DFT results

Ba2ZrTiO6 (P4/mmm, #123) ((110) plane strained biaxially by -2%) was studied in PET-OMat-S+D3(BJ) (machine-learned potential), where its atomic volume equals 14 Å³ per atom.
InGaSe2 (P-6m2) was studied in PBE+D3(BJ), where its atomic volume equals 27 Å³ per atom.